Simulation summary

surface-bound SiH on the (111) facet of molybdenum, 1.2 nm² cell
functional: rev-vdW-DF2
remark: lies above a mixture of thinner and denser layers in rev-vdW-DF2
ΔE_f per adsorbate at 3.3 nm^-2 vs. SiH₄(g) and H₂(g), mean: -2.21 eV

gaseous AlMe3(py)⁻, doublet, anion of: trimethyl(pyridine)aluminium
functional: ωB97X-D3(BJ)
ZPE: 5.268 eV

amorphous InGaZnO₄ generated with a cooling rate of 270 K/ps, In atom (with a share of the trapped electrons; neighbours O at 2.14, 2.24, 2.25 and 2.48 Å; nearest metal In at 2.86 Å; 1.78 Å from the defect) at an O vacancy holding one H (charge -1; as H on metal; the missing O was bonded to 2 In and 1 Ga; nearest metals In at 1.8 Å, Ga at 2.1 Å, In at 2.4 Å, In at 3.5 Å and Ga at 3.5 Å)
functional: r2SCAN meta-GGA
remark: a learned potential made the glass; it may ionize in a larger cell; metals trap two of the electrons, and in HSE06 such forms are almost never as stable as charge +1
change in atomic-sphere s occupancy Δn_s (same atom, with the defect minus without): 0.23

threefold-coordinated Si with back bonds to one Ge, one O and one Si near the interface of HfO₂/SiO₂ on Si-strained Si₀.₇₅Ge₀.₂₅(001), 0.6 Å into the Si0.75Ge0.25 from interface 1, the upper (001) face of Si0.75Ge0.25 against SiO2, total charge 0, reaction: Si-F + H2O → Si-OH + HF
functional: HSE06 hybrid DFT
remark: one path at one site in one model; the molecule starts bonded to another atom; not checked against measurements
initial-state energy E_IS referenced to the isolated neutral passivated dangling bond and H₂O(g): -1.47 eV

one Zn atom on free-standing monolayer h-BN with a single B vacancy whose 3 rim atoms are replaced by O
functional: HSE06+rVV10 on r2SCAN+rVV10 geometries
remark: the same calculation in r2SCAN+rVV10 missed its lab check
E_bind at the most favourable binding site, free-atom reference, positive when bound: 0.15 eV
saddle-point energy for permeation relative to the free atom: 5.13 eV
most favorable site energy, adatom on the perfect sheet as reference: -0.01 eV
transition-state energy for passing through the sheet, relative to an adatom on the pristine sheet: 5.27 eV

aluminum and fluorine co-doped monoclinic Hf₀.₅Zr₀.₅O₂ (P21/c) with cation-site and anion-site dopant fractions of 3.12% and 1.56% respectively, stress-free, one quasi-random Zr16Hf15AlO63F cell
functional: HSE06 hybrid DFT
remark: not checked against measurements
mean optical dielectric constant: 4.33

gas-phase reaction Zr(NH2)3(NMe2) → Zr(NH2)2(NMe2) + NH2
functional: a collision-limit estimate on ωB97M-V//PBE0-D3(BJ)
remark: not checked against measurements
upper bound on log10(k∞/s⁻¹) at 200 °C: -28.0
upper bound on log10(k∞/s⁻¹) at 300 °C: -20.1
upper bound on log10(k∞/s⁻¹) at 400 °C: -14.5

amorphous Si₃N₄ surface with 4.3 NH₂ nm⁻² and 4.3 NH nm⁻², reaction N-H* + SiMe3(NHSiMe3) → N-SiMe3* + SiMe3(NH2) (SiMe3(NHSiMe3) = hexamethyldisilazane), 1.16 nm² cell, gas at 10 Pa
functional: transition-state theory on rev-vdW-DF2//r2SCAN+rVV10
remark: this method missed its lab check on sticking probabilities; its edge-sharing tetrahedra may be unusually reactive; one patch of a glass that a learned potential made; the slab has a lower form
lg(r_net / s⁻¹) per site, competing pathways excluded, T = 150 °C: -12.8
lg(r_net / s⁻¹) per site, competing pathways excluded, T = 250 °C: -10.8
lg(r_net / s⁻¹) per site, competing pathways excluded, T = 350 °C: -9.4
lg(r_net / s⁻¹) per site, competing pathways excluded, T = 450 °C: -8.3

ZnO (wurtzite), Cd content 33.3% of cation sites, stress-free, one quasi-random Zn32Cd16O48 cell, single domain
functional: r2SCAN+rVV10
remark: this method missed its lab check
d33: 21.4 pm/V
d31: -10.2 pm/V
d15: -20.1 pm/V
d33,f with in-plane substrate clamping, along c: 8.48 pm/V

bcc Mo(110) / 1 atomic plane of rock-salt TiN(001) / bcc Mo(110) junction, listed from the bottom up, matched at 7:5:7 surface cells, strained by up to 2.6%, each crystal's close-packed rows turned from the last one's by 9° then 9°
functional: r2SCAN meta-GGA
remark: this method missed its lab check; an idealized interface; a layer is distorted or partly rebuilt
work of adhesion W_ad of the interface between TiN and the top Mo layer: 2.89 J/m2

gaseous SeOCl, name: chlorooxoselenium
functional: r2SCAN-D4//ωB97X-D3(BJ)
remark: not checked against measurements
vertical IE: 9.62 eV
adiabatic ionization potential: 9.57 eV
vertical electron affinity: 1.60 eV

amorphous Al2O3 with 7.2 OH per nm², N atom (bonded to H and 2 C) of intact adsorbed imidazole, coverage 0.90 per nm²
functional: PBEsol ΔSCF on r2SCAN+rVV10 geometries
remark: not checked against measurements; one small patch, and a learned potential made the glass; the surface is metastable, as it has a lower form
core-level N 1s binding-energy shift (relative to N bonded to H and 2 C in gaseous imidazole): 0.58 eV

sulfur substituted for aluminum at the coincidence-site-lattice (CSL) interface of Al₃Sc(111) and Ti(0001), one solute atom per 0.87 nm², matched at 1:4 surface cells, rotated by 0°, Ti strained by -1.6% and -1.6%
functional: r2SCAN meta-GGA
remark: this method missed its lab check; an idealized interface, with no sites tried inside the Ti; the conductor would break within itself first
Δ(2γ_int) per solute atom in the Rice-Wang model, solute on the Ti fracture surface (negative = embrittling): -1.65 eV
solute-induced change in work of separation, with the solute on the Ti side after fracture: -0.30 J/m2

Al–Rb pair (neutral atoms, isolated), lowest electronic state found
functional: scalar-relativistic r2SCAN
energy difference ΔE between the second-lowest and lowest electronic configurations found at a separation of 2.6 Å: 0.37 eV
energy difference ΔE between the second-lowest and lowest electronic configurations found at a separation of 2.8 Å: 0.10 eV

gaseous GaF2I
functional: ωB97M-V//r2SCAN+rVV10
remark: only r2SCAN+rVV10 has a lab check's verdict
energy of dimerization per dimer, negative for a bound dimer: -1.70 eV

isolated slab of 4 cation layers cleaved from bulk rutile TiO₂ (P42/mnm) along the (110) plane, in-plane lattice relaxed, with areas as cut, bare
functional: PBEsol on r2SCAN+rVV10 geometries
remark: not checked against measurements
surface energy σ (mean of both faces): 0.51 J/m2
absolute vacuum-level difference between the two surfaces: 0.00 eV

B substituting for Si at the coincidence interface of Si-terminated NiSi2(111) with Ti-terminated TiN(111), one solute atom per 0.88 nm², matched at 7:12 surface cells, rotated by 10.9°, TiN strained by -2.8% and -2.8%
functional: r2SCAN meta-GGA
remark: not checked against measurements; an idealized interface, with no sites tried inside the TiN
E_seg at the most stable segregation site, relative to a substitutional site in bulk NiSi₂ (negative if bound): -0.86 eV

F/Si(100)-(2×1) with F-Si-Si-F dimers, etch step (*Si)2(*SiF)SiF + HF(g) → (*Si)2SiF2 + *SiHF (HF breaking the Si-Si dimer bond; doped with As; As in place of a subsurface Si, two bonds from the site), 1.18 nm² cell
functional: HSE06-D3(BJ)//r2SCAN+rVV10
remark: a state is metallic, and so sensitive to the k-mesh; its electronic state is in doubt; its k-points omit Γ, so the gap may be too wide
calculated electronic gap of the starting thin slab model, counting surface states: 0.00 eV
calculated E_g of the thin slab at the TS, surface states included: 0.00 eV

CH3N(C)CH2CH2NC adsorbed on Al/Co-terminated CoAl(110)
functional: r2SCAN+rVV10//rev-vdW-DF2
remark: the same calculation in rev-vdW-DF2 missed its lab check; the slab's lower magnetic state isn't used
formation energy referenced to gas-phase CH₄, NH₃ and H₂: 5.47 eV

HfBr₄ on clean W(110), coverage 0.88 per nm², intact
functional: vdW-DF2
remark: the same calculation in r2SCAN+rVV10 missed its lab check; at best metastable, as a reacted form is lower in r2SCAN+rVV10
adsorption energy, defined as E(adsorbate/surface) − E(surface) − E(free adsorbate): -1.81 eV

a Ge dangling bond (backed by three Ge) near the interface of GeO2 on Ge(111), 1.0 Å into the Ge from interface 1
functional: HSE06 hybrid DFT
remark: one site in one model; this method failed its lab check on Si and SiC
effective correlation energy U (negative for negative-U behavior), charge state 0: 0.36 eV

gas-phase dissociative ionization e⁻ + SiMe3(NH2) → SiMe2(NH2)⁺ + CH3 + 2 e⁻
functional: r2SCAN-D4//ωB97X-D3(BJ)
remark: not checked against measurements
thermochemical onset at 0 K: 9.34 eV

Σ65 (810)[001] symmetric tilt grain boundary in fcc Rh
functional: r2SCAN meta-GGA
remark: this method missed its lab check
GBE: 1.513 J/m2
V_xs/A: 0.27 Å

amorphous multicomponent oxide with In, Ga and Zn cations in a mole ratio of 5:1:6, O atom (neighbours Zn at 1.97 Å (which has 4 O), Zn at 2.02 Å (4 O), In at 2.11 Å (5 O), Zn at 2.12 Å (5 O)), defect-free, quenched sample 1, 1 eV broadening, energy scale calibrated to ZnO's measured peak
functional: r2SCAN with half a core hole
remark: such values missed their lab check; a learned potential made the glass
E_onset (O K-edge, σ = 0.25 Mb): 531.38 eV
centroid energy of the O K-edge absorption spectrum between 528 and 548 eV: 538.69 eV
oxygen K-edge absorption peak energy (1st of 3 peaks): 533.7 eV
energy of the 2nd of 3 peaks in the O K-edge XANES: 537.6 eV
E_peak (O K-edge absorption, peak 3 of 3): 542.4 eV